formula & case & functional & remark & result \\
\hline
reaction HfCp2* → Hf(Cp)* + (Cp)* on Si-terminated HfSi(210) (axes b < c < a) & - & rev-vdW-DF2 & this method missed its lab check; DFT didn't follow the whole path & activation energy from the adsorbed reactant 0.64 eV \\
dissociation of adsorbed CH into C* and H* on Rh(100) & - & rev-vdW-DF2 & this method missed its lab check & activation energy from the adsorbed reactant 0.64 eV \\
dissociation of adsorbed Al(C2H5)2F into adsorbed Al(C2H5)2 and F on the Al/Ru-terminated RuAl(110) surface & - & RPBE//rev-vdW-DF2 & the top lies below the separated reactants or products & activation energy from the adsorbed reactant 0.44 eV; transition-state level on the energy profile, with the gas-phase reactant as zero -0.21 eV \\
reaction Ti(N(CH3)2)2Cl2* → Ti(N(CH3)2)2Cl* + Cl* on Si/Ti-terminated C54-TiSi2(131) (axes a < b < c) & - & rev-vdW-DF2 & this method missed its lab check; the saddle has no imaginary mode on a rigid slab; it probably has a faster way to split & activation energy from the adsorbed reactant 0.52 eV; transition-state level on the energy profile, with the gas-phase reactant as zero -2.78 eV \\
the reaction Ir(cyclo[CCH2CH2CHCHCH2CH2CH])(EtCp)* → Ir(EtCp)* + cyclo[CCH2CH2CHCHCH2CH2CH]* on Ir(100) & - & rev-vdW-DF2 & this method missed its lab check; an adsorbate's ring lies on the surface, and has nearly left its metal; the saddle has no imaginary mode on a rigid slab; the barrier may be too low, as DFT didn't follow the whole path & activation energy from the adsorbed reactant 1.04 eV \\
dissociation step Ru(CO)5(ad) → Ru(CO)4(ad) + CO(ad) on Ru(0001) precovered with 7.5 × 10¹⁴ CO/cm² & slab cell with a surface area of 1.59 nm² & optB88-vdW//rev-vdW-DF2 & the same calculation in rev-vdW-DF2 missed its lab check on clean surfaces' barriers; a ligand is bound by another atom than usual; an adsorbed state may be short-lived; the saddle has no imaginary mode on a rigid slab & activation energy from the adsorbed reactant 0.29 eV \\
the reaction H2* → 2 H* on Mo(321) precovered with 3.6 N(CH3)2 per nm² & 1.11 nm² cell & optB88-vdW//rev-vdW-DF2 & the same calculation in rev-vdW-DF2 missed its lab check on clean surfaces' barriers; an adsorbed state may be short-lived; it may split as it lands & activation energy from the adsorbed reactant 0.05 eV \\
reaction Cu(CF2C(O)CHC(CF3)O)(cod)* → Cu(cod)* + CF2C(O)CHC(CF3)O* on Al/Cu-terminated η2-CuAl(001) (axes b < c < a) & cod: 1,5-cyclooctadiene & r2SCAN+rVV10//rev-vdW-DF2 & the same calculation in rev-vdW-DF2 missed its lab check & activation energy from the adsorbed reactant 0.35 eV \\